DFT results

rock-salt KF (110) surface, 9.4 Å film; r²SCAN+D3(BJ)-ATM; surface energy: 0.55 J/m²
PtS (101) surface in P4_2/mmc, 12.2 Å film; GGA-PBE; surface energy: 0.75 J/m²
TiRuO4 in Cmmm, (100) surface, 6.5 Å film; MACE-MPA-0 (machine-learned potential); surface energy: 0.65 J/m²
WC-type VN (11-20) surface, 4.1 Å film; GGA-PBE; surface energy: 3.20 J/m²
Al2B2As3Sb (010) surface in Cm, 9.3 Å film; PBEsol+D3(BJ) (remark: doubtful: it includes the strain energy of another functional's geometry); surface energy: 1.00 J/m²
chalcopyrite CuAlS2 (110) surface in I-42d, 7.5 Å film; PET-MAD-S 1.6+D3(BJ) (machine-learned potential); surface energy: 0.79 J/m²
rhombohedral GeTe (11-20) surface, 22.9 Å film; GGA-PBEsol; surface energy: 0.38 J/m²
InGa2AlSb4 (11-20) surface in R3m, 8.8 Å film; r2SCAN meta-GGA; surface energy: 0.51 J/m²
PtPd3Ni2Si3 (010) surface in Amm2, 15.9 Å film; GGA-PBEsol; surface energy: 2.13 J/m²
AgAu2 in Immm, (010) surface, 6.1 Å film; EAM (force field); surface energy: 1.04 J/m²
TiIrO4 (010) surface in Cmmm, 12.9 Å film; GGA-PBE (remark: doubtful: it includes the strain energy of another functional's geometry); surface energy: 0.87 J/m²
cubic GaN (110) surface, 9.7 Å film; r2SCAN meta-GGA (remark: doubtful: it includes the strain energy of another functional's geometry); surface energy: 1.97 J/m²